First-principles data

DFT (r2SCAN) run on LaBiSnO6 in P-31c, absolute temperature 300 K finished: Λ_median of heat-carrying phonons = 38 nm, thermal-conductivity-weighted median phonon group velocity = 2.4 km/s, κ-weighted median phonon relaxation time = 14 ps
DFT (r2SCAN) run on Cu2HgGeSe2S2 in Fmm2, absolute temperature 300 K finished: Λ_median of heat-carrying phonons = 34 nm, thermal-conductivity-weighted median phonon group velocity = 1.6 km/s, κ-weighted median phonon relaxation time = 19 ps